Computed values

RbGeH in P2$_{1}$/m by r²SCAN+rVV10 => nearest-neighbour Ge–H distance 1.60 angstrom, nearest-neighbour Rb–H distance 2.71 angstrom
AgIrCa$_{4}$ in C2/c by r²SCAN => nearest-neighbour Ca–Ir distance 2.90 angstrom, nearest-neighbour Ca–Ag distance 3.14 angstrom
Cu$_{2}$Zr$_{9}$P$_{4}$ in P4/mbm by r²SCAN => nearest-neighbour Cu–P distance 2.33 angstrom, nearest-neighbour Zr–P distance 2.70 angstrom, nearest-neighbour Zr–Cu distance 2.73 angstrom
InZrY$_{2}$ in P4/mmm by r²SCAN => nearest-neighbour Y–In distance 3.35 angstrom, nearest-neighbour Y–Zr distance 3.35 angstrom
CuF2 in Pbca by r²SCAN+U => nearest-neighbour Cu–F distance 1.91 angstrom
Cr$_{2}$MnGeTe$_{6}$ in R3 by r²SCAN+rVV10 => nearest-neighbour Cr–Te distance 2.72 angstrom, nearest-neighbour Mn–Te distance 2.73 angstrom, nearest-neighbour Ge–Te distance 2.81 angstrom
CoS$_{2}$C$_{2}$N$_{2}$ in C2/m by r²SCAN+rVV10 => nearest-neighbour C–N distance 1.17 angstrom, nearest-neighbour C–S distance 1.64 angstrom, nearest-neighbour Co–N distance 1.84 angstrom
C$_{16}$H$_{6}$O$_{8}$Pb$_{2}$ in C2/m by r²SCAN+rVV10 => nearest-neighbour H–C distance 1.08 angstrom, nearest-neighbour C–O distance 1.27 angstrom, shortest C–C distance 1.39 angstrom, nearest-neighbour Pb–O distance 2.31 angstrom
ordered Rb$_{0.5}$K$_{0.25}$Na$_{0.25}$Cl in Imma by r²SCAN+rVV10 => nearest-neighbour Na–Cl distance 2.92 angstrom, nearest-neighbour K–Cl distance 3.07 angstrom, nearest-neighbour Rb–Cl distance 3.18 angstrom
Pb2MnSbO8 in C2/m by r²SCAN => nearest-neighbour Mn–O distance 1.93 angstrom, nearest-neighbour Sb–O distance 1.97 angstrom, nearest-neighbour Pb–O distance 2.15 angstrom
Sc5HfRu6 in Immm by r²SCAN => nearest-neighbour Hf–Ru distance 2.75 angstrom, nearest-neighbour Sc–Ru distance 2.76 angstrom
CoO$_{5}$S in C2/c by r²SCAN+U => nearest-neighbour S–O distance 1.46 angstrom, nearest-neighbour Co–O distance 1.75 angstrom
Cu$_{2}$NiBa$_{2}$ in R$\bar{3}$m by r²SCAN+rVV10 => nearest-neighbour Ni–Cu distance 2.45 angstrom, nearest-neighbour Ba–Cu distance 2.96 angstrom
Nd2ThS5 in Pnma by r²SCAN => nearest-neighbour Th–S distance 2.73 angstrom, nearest-neighbour Nd–S distance 2.88 angstrom
BaZn$_{2}$P$_{2}$O$_{8}$ in R$\bar{3}$ by r²SCAN => nearest-neighbour P–O distance 1.51 angstrom, nearest-neighbour Zn–O distance 2.06 angstrom, nearest-neighbour Ba–O distance 2.88 angstrom
Bi$_{5}$In$_{5}$Ca$_{2}$ in C2/m by r²SCAN+rVV10 => nearest-neighbour In–Bi distance 2.95 angstrom, shortest In–In distance 2.99 angstrom, nearest-neighbour Ca–In distance 3.24 angstrom